Simulation summary

According to r2SCAN+rVV10, (1-ethyl-1,4-cyclohexadiene)(ethylbenzene)ruthenium adsorbed on a full inhibitor layer of (dimethylamino)trimethylsilane (bound by SiMe3(NMe2) → SiC5H14N* + ½ H2; 1.9 per nm²) on bare ruthenium(0001) (1.57 nm² cell) (remark: not checked against measurements) has a molecular adsorption energy (negative if bound) of -0.34 eV. According to r2SCAN, cubic CeO2 [#225] (fluorite-type structure) has a Bader charge of O (on the site beside 4 Ce and 6 O) of -1.20 e and a Bader charge of Ce (on the site beside 8 O) of 2.39 e. According to HSE06 on r2SCAN geometries, an O atom (bonded to 1 Ga and 3 Zn; to 1 Ga and 2 Zn without the defect; 3.07 Å from the defect) at an O vacancy (charge +2; the missing O was bonded to 2 Ga and 2 Zn; nearest metals Ga at 2.1 Å, Zn at 2.4 Å, Zn at 2.8 Å, Ga at 3.0 Å and Zn at 3.4 Å) in amorphous oxide of Ga and Zn in the atomic ratio 1:2 (remark: such values missed their lab check; a learned potential made the glass; includes a lasting rearrangement of the glass) has a quadrupole coupling C_Q of ¹⁷O of 1.49 MHz. According to HSE06, a Ge dangling bond (backed by three Ge) near the interface of GeO2 on Ge(001) (0.8 Å into the Ge from interface 1) (remark: one site in one model; this method failed its lab check on Si and SiC) has a transition level above valence band of Ge (0/-1) of 0.06 eV, a transition level below conduction band of Ge (0/-1) of 0.61 eV, a transition level above valence band of amorphous GeO2 (0/-1) of 3.61 eV and a transition level below conduction band of amorphous GeO2 (0/-1) of 1.58 eV. According to B3LYP-D4/C-PCM, the third transition state (TS3) on the pathway in which HF2⁻ attacks Si(OSiH3)2Cl-OSiH3 (a cluster representing SiO2) in water and cleaves its Si–O bond (3 further explicit waters, etchant at 1 mol/L, associative path; at this point: Si-O breaks) has a Si-O distance (bond to the leaving group) of 2.298 Å and a magnitude of the imaginary frequency of 149 cm-1. According to rev-vdW-DF2, a 4-layer stack of H-MoTe2 in AbA BcB CaC AbA stacking (sites lettered from the bottom, anions in capitals, doped by two symmetric gates, carriers at 300 K, atoms held fixed) (remark: not checked against measurements) has a share of the carriers on layer 1 from the bottom with 0.3×10¹³ electrons per cm² of 0.33, a share of the carriers on layer 2 from the bottom with 0.3×10¹³ electrons per cm² of 0.41, a share of the carriers on layer 3 from the bottom with 0.3×10¹³ electrons per cm² of 0.21, a share of the carriers on layer 4 from the bottom with 0.3×10¹³ electrons per cm² of 0.05, a share of the carriers on layer 1 from the bottom with 1×10¹³ electrons per cm² of 0.33 and a share of the carriers on layer 2 from the bottom with 1×10¹³ electrons per cm² of 0.39. At the optB88-vdW//rev-vdW-DF2 level, the reaction HCl* → Cl* + H* on Si-terminated tetragonal MoSi2(112) precovered with 4.8 Si per nm² (1.24 nm² cell) (remark: the same calculation in rev-vdW-DF2 missed its lab check on clean surfaces' barriers; an adsorbed state may be short-lived) shows a reverse activation barrier from the separately adsorbed products of 1.79 eV. According to LAK, Nb2CP MAX phase (r2SCAN structure) has a ballistic conductance per area (across the (0001) plane) of 0.634 ×10¹⁵ S/m², a ballistic conductance per area (across the (10-10) plane) of 0.585 ×10¹⁵ S/m², a ballistic conductance per area (across the (11-20) plane) of 0.579 ×10¹⁵ S/m² and a ballistic conductance per area (across the (10-11) plane) of 0.591 ×10¹⁵ S/m². According to ωB97X-D3(BJ), gaseous WI6 (name: tungsten hexaiodide) (remark: the neutral has a lower form) has a Hirshfeld charge on the W atom of 0.31 e and a Hirshfeld charge on each I atom of -0.05 e. At the PBEsol on r2SCAN geometries level, indium diffusion via vacancies in tetragonal WSi2 [#139] (on Si's site, paired with a vacancy of Si) (remark: not checked against measurements; activation energies built on it missed their lab check) shows a migration barrier (within the (001) plane) of 0.88 eV, a upper bound on the migration barrier (in all three dimensions) of 1.68 eV and a top of the highest hop in which the guest moves (above the lowest guest-vacancy pair) of 0.51 eV. At the HSE06 (relaxed in HSE06) level, the H2O/2OH defect from one additional water molecule in amorphous In-Ga-Zn-O (cation composition 5:1:3) (at a site beside a void where it rests at charge 0 as two hydroxyls, with O bonded to In at 2.15 Å, In at 2.31 Å, and O bonded to Zn at 2.25 Å, In at 2.35 Å, In at 2.42 Å, Fermi level at the conduction band minimum, against water vapour) (remark: a learned potential made the glass; not checked against measurements, and a related check on crystals missed; without dispersion; one site in one model; includes a lasting rearrangement of the glass) shows a formation energy (charge 0) of -1.01 eV. According to optB88-vdW//rev-vdW-DF2, the reaction AlH3Cl* + ScCl2* → AlH2Cl* + ScHCl2* on Al/Sc-terminated Al3Sc(111) (remark: the same calculation in rev-vdW-DF2 missed its lab check; the barrier may be too low, as DFT didn't follow the whole path; a lower minimum lies just before the saddle; the top lies below the separated reactants or products) has an activation barrier from the separately adsorbed reactants of -0.53 eV. According to r2SCAN, tungsten at the zirconium position (WZr) in m-ZrO2 (charge +2) (remark: such values missed their lab check) has an initial-state O 1s binding-energy shift from the perfect crystal (one atom 1.9 Å from the defect's centre, the lower in value of 2 sorts there) of 1.22 eV, an initial-state O 1s binding-energy shift from the perfect crystal (one atom 1.9 Å from the defect's centre, the higher in value of 2 sorts there) of 1.60 eV, an initial-state O 1s binding-energy shift from the perfect crystal (one atom 2.0 Å from the defect's centre, the 3rd highest in value of 3 sorts there) of 0.91 eV, an initial-state O 1s binding-energy shift from the perfect crystal (one atom 2.0 Å from the defect's centre, the 2nd highest in value of 3 sorts there) of 1.03 eV, an initial-state O 1s binding-energy shift from the perfect crystal (one atom 2.0 Å from the defect's centre, the highest in value of 3 sorts there) of 1.10 eV and an initial-state O 1s binding-energy shift from the perfect crystal (one atom 2.2 Å from the defect's centre, the lower in value of 2 sorts there) of 0.51 eV. According to transition-state theory on ωB97M-V//PBE0-D3(BJ) with Lindemann falloff, the gas-phase reaction Ti(N(CH3)2)4 → TiH(N(CH3)2)3 + CH3NCH2 (remark: this method missed its lab check on main-group rates) has a log10 of the rate constant in s⁻¹ (300 °C, in 100 Pa of N2) of -5.2. At the HSE06 on r2SCAN geometries level, an O atom (bonded to 1 In and 3 Zn; 3.40 Å from the defect) at an O vacancy holding one H (charge -1; as H on metal; the missing O was bonded to 1 In, 1 Ga and 2 Zn; nearest metals Zn at 1.9 Å, Ga at 1.9 Å, In at 2.2 Å, Zn at 2.3 Å and Zn at 3.4 Å) in a-InGaZnO (In:Ga:Zn = 5:1:6) (remark: such values missed their lab check; a learned potential made the glass; it may ionize in a larger cell; metals trap two of the electrons, and in HSE06 such forms are almost never as stable as charge +1) shows a quadrupole coupling C_Q of ¹⁷O of -5.33 MHz. At the PBEsol + dilute-defect thermodynamics level, a nickel antisite on the aluminum site (NiAl) in cubic AlNi [#221] (remark: not checked against measurements) shows an effective (Arrhenius) formation energy at 300 °C (stoichiometric crystal) of 0.67 eV, an effective (Arrhenius) formation energy at 300 °C (0.2 at.% excess Al) of 2.00 eV and an effective (Arrhenius) formation energy at 300 °C (0.2 at.% excess Ni) of 0.00 eV.